Computed values

Compound; System; Method; Remark; Result
bare W(110) slab; "dimethylbis(methylcyclopentadienyl)hafnium adsorbed on a full inhibitor layer of butanethiol (bound by BuSH → C4H9S* + ½ H2; 6.1 per nm²), less one molecule per cell,, 1.48 nm² cell"; transition-state theory on optB88-vdW//r²SCAN+rVV10; "not checked against measurements; the reference layer relaxed to a lower form; with estimated vibrations"; "log10 of the molecular desorption rate constant in s⁻¹ at 150 °C 8.8; log10 of the molecular desorption rate constant in s⁻¹ at 250 °C 10.7; log10 of the molecular desorption rate constant in s⁻¹ at 350 °C 11.9"
SiO2(101) in the α-cristobalite phase functionalized with Si-H groups at 4.9 nm⁻²; tetrakis(ethylmethylamido)hafnium adsorbed, 1.63 nm² cell; transition-state theory on rev-vdW-DF2//r²SCAN+rVV10; not checked against measurements; log10 of the molecular desorption rate constant in s⁻¹ at 150 °C 12.8
amorphous TiO2 with 4.1 OH per nm², carrying the product of O-H* + RuCpEt(CO)2 → O-Ru(C5H5)(CO)2* + C2H6; H2 adsorbed, 1.46 nm² cell; transition-state theory on HSE06-D3(BJ)//r²SCAN+rVV10; "not checked against measurements; one patch of a glass that a learned potential made"; "log10 of the molecular desorption rate constant in s⁻¹ at 150 °C 12.9; log10 of the molecular desorption rate constant in s⁻¹ at 250 °C 13.0; log10 of the molecular desorption rate constant in s⁻¹ at 350 °C 13.0; log10 of the molecular desorption rate constant in s⁻¹ at 450 °C 13.0"
amorphous Al2O3 with 7.2 OH per 100 Å² of surface; "diethylzinc adsorbed on a full inhibitor layer of aniline (bound by aniline + OH* → C6H6N* + H2O; 4.5 per nm²), 1.11 nm² cell"; transition-state theory on ωB97M-V//r²SCAN+rVV10; "not checked against measurements; one patch of a glass that a learned potential made; the slab has a lower form; with estimated vibrations"; "log10 of the molecular desorption rate constant in s⁻¹ at 150 °C 11.9; log10 of the molecular desorption rate constant in s⁻¹ at 250 °C 12.9"
amorphous HfO2 with 6.7 OH per 100 Å² of surface; "HfI4 adsorbed on a full inhibitor layer of bis(dimethylamino)dimethylsilane (bound by SiMe2(NMe2)2 + H* → SiC4H12N* + C2H7N; 1.7 per nm²), less one molecule per cell,, 1.19 nm² cell"; transition-state theory on HSE06-D3(BJ)//r²SCAN+rVV10; "not checked against measurements; one patch of a glass that a learned potential made; with estimated vibrations"; "log10 of the molecular desorption rate constant in s⁻¹ at 150 °C -4.0; log10 of the molecular desorption rate constant in s⁻¹ at 250 °C 0.4; log10 of the molecular desorption rate constant in s⁻¹ at 350 °C 3.3"
clean TiN(100) surface; "MoO2Cl2 adsorbed on a full inhibitor layer of p-toluidine (bound by toluidine → C7H8N* + ½ H2; 5.6 per nm²), less one molecule per cell,, 1.78 nm² cell"; transition-state theory on optB88-vdW//r²SCAN+rVV10; "not checked against measurements; it binds more strongly between the inhibitors; with estimated vibrations"; "log10 of the molecular desorption rate constant in s⁻¹ at 250 °C 11.5; log10 of the molecular desorption rate constant in s⁻¹ at 400 °C 12.6"
bare Ru(0001); "bis(cyclopentadienyl)dimethylhafnium adsorbed on a full inhibitor layer of (dimethylamino)trimethylsilane (bound by SiMe3(NMe2) → SiC5H14N* + ½ H2; 1.9 per nm²), 1.57 nm² cell"; transition-state theory on rev-vdW-DF2//r²SCAN+rVV10; "not checked against measurements; with estimated vibrations"; log10 of the molecular desorption rate constant in s⁻¹ at 150 °C 12.8
bare Cu(111) slab; "dimethylbis(methylcyclopentadienyl)hafnium adsorbed on a full inhibitor layer of butanethiol (bound by BuSH → C4H9S* + ½ H2; 6.1 per nm²), less one molecule per cell,, 1.48 nm² cell"; transition-state theory on r²SCAN+rVV10; "not checked against measurements; with estimated vibrations"; log10 of the molecular desorption rate constant in s⁻¹ at 150 °C 11.8
Cu2O(100) with 5.6 bridging OH per nm² (a model of copper's native oxide), carrying the product of O-H* + Ru(EtCp)(dmpd) → O-Ru(EtCp)* + Hdmpd; H2 adsorbed, 1.43 nm² cell; transition-state theory on optB88-vdW//r²SCAN+rVV10; "not checked against measurements; the precursor's own reaction is doubtful"; "log10 of the molecular desorption rate constant in s⁻¹ at 150 °C 12.8; log10 of the molecular desorption rate constant in s⁻¹ at 250 °C 12.9; log10 of the molecular desorption rate constant in s⁻¹ at 350 °C 12.9; log10 of the molecular desorption rate constant in s⁻¹ at 450 °C 12.9"
Si(100)-(2×1), with one H on each dimer atom, carrying the product of Ru(chd)(CO)3 → Ru(chd)(CO)2* + CO; H2 adsorbed, 1.18 nm² cell; transition-state theory on optB88-vdW//r²SCAN+rVV10; not checked against measurements; "log10 of the molecular desorption rate constant in s⁻¹ at 150 °C 12.4; log10 of the molecular desorption rate constant in s⁻¹ at 250 °C 12.4; log10 of the molecular desorption rate constant in s⁻¹ at 350 °C 12.4; log10 of the molecular desorption rate constant in s⁻¹ at 450 °C 12.4"
bare TiSi2(001) in the C54 phase; "H2 adsorbed on a full inhibitor layer of ethanol (bound by EtOH → C2H5O* + H*; 5.1 per nm²), 1.57 nm² cell"; transition-state theory on rev-vdW-DF2//r²SCAN+rVV10; "r2SCAN+rVV10 missed its lab check on layers' densities and losses; the reference surface relaxed to a lower form; the slab has a lower form"; "log10 of the molecular desorption rate constant in s⁻¹ at 150 °C 11.6; log10 of the molecular desorption rate constant in s⁻¹ at 250 °C 11.5; log10 of the molecular desorption rate constant in s⁻¹ at 350 °C 11.4; log10 of the molecular desorption rate constant in s⁻¹ at 450 °C 11.3"
Mo(110) with a (2×1) array of threefold-coordinated O adatoms at a coverage of 0.5 ML; "tetrakis(dimethylamido)hafnium adsorbed on a full inhibitor layer of aniline (bound by aniline → C6H6N* + ½ H2; 3.9 per nm²), less one molecule per cell,, 1.82 nm² cell"; transition-state theory on rev-vdW-DF2//r²SCAN+rVV10; "not checked against measurements; with estimated vibrations"; log10 of the molecular desorption rate constant in s⁻¹ at 150 °C 11.8
OH-covered wurtzite CoO(0001) (5.7 bridging OH/nm²) as a model for the native oxide on Co; "tetrakis(dimethylamido)hafnium adsorbed on a full inhibitor layer of ethanol (bound by EtOH + OH* → C2H5O* + H2O; 5.7 per nm²), less one molecule per cell,, 1.40 nm² cell"; transition-state theory on optB88-vdW//r²SCAN+rVV10; "not checked against measurements; this method nearly closes the oxide's gap; with estimated vibrations"; "log10 of the molecular desorption rate constant in s⁻¹ at 150 °C 10.2; log10 of the molecular desorption rate constant in s⁻¹ at 250 °C 12.0; log10 of the molecular desorption rate constant in s⁻¹ at 350 °C 13.1"
4H-SiC(0001), with one H on each top Si atom; MoF6 adsorbed, 0.98 nm² cell; transition-state theory on HSE06-D3(BJ)//r²SCAN+rVV10; "not checked against measurements; an electron probably moves on adsorption; on the hexagonally stacked one of this polytype's two terraces"; log10 of the molecular desorption rate constant in s⁻¹ at 150 °C 12.7
Mo native oxide, modeled as a-MoO3 with 4.1 OH/nm²; "MoCl5 adsorbed on a full inhibitor layer of (dimethylamino)trimethylsilane (bound by SiMe3(NMe2) + H* → SiC3H9* + C2H7N; 2.7 per nm²), 1.46 nm² cell"; transition-state theory on r²SCAN+rVV10; "not checked against measurements; a surface atom is drawn up, over an unknown barrier; one patch of a glass that a learned potential made; with estimated vibrations"; log10 of the molecular desorption rate constant in s⁻¹ at 250 °C 11.9
amorphous Si3N4 with 4.3 NH2 and 4.3 NH per 100 Å² of surface; "tetrakis(dimethylamido)hafnium adsorbed on a full inhibitor layer of phenol (bound by phenol → C6H5O* + H*; 1.7 per nm²), less one molecule per cell,, 1.16 nm² cell"; transition-state theory on rev-vdW-DF2//r²SCAN+rVV10; "not checked against measurements; one patch of a glass that a learned potential made; the slab has a lower form; with estimated vibrations"; log10 of the molecular desorption rate constant in s⁻¹ at 150 °C 11.9
Si0.5Ge0.5(100) terminated with OH on the Si atom and H on the Ge atom of every dimer, on alternate sides of the row; "tricarbonyl(trimethylenemethane)ruthenium adsorbed on a full inhibitor layer of (dimethylamino)trimethylsilane (bound by SiMe3(NMe2) + H* → SiC3H9* + C2H7N; 3.3 per nm²), less one molecule per cell,, 1.22 nm² cell"; transition-state theory on optB88-vdW//r²SCAN+rVV10; "not checked against measurements; one random arrangement of the alloy; with estimated vibrations"; "log10 of the molecular desorption rate constant in s⁻¹ at 150 °C 10.0; log10 of the molecular desorption rate constant in s⁻¹ at 250 °C 11.5; log10 of the molecular desorption rate constant in s⁻¹ at 350 °C 12.5"
H-passivated Ge(100)-2×1 with each dimer atom bonded to one H; aniline adsorbed, 1.28 nm² cell; transition-state theory on optB88-vdW//r²SCAN+rVV10; not checked against measurements; "log10 of the molecular desorption rate constant in s⁻¹ at 150 °C 11.6; log10 of the molecular desorption rate constant in s⁻¹ at 250 °C 12.5; log10 of the molecular desorption rate constant in s⁻¹ at 350 °C 13.0"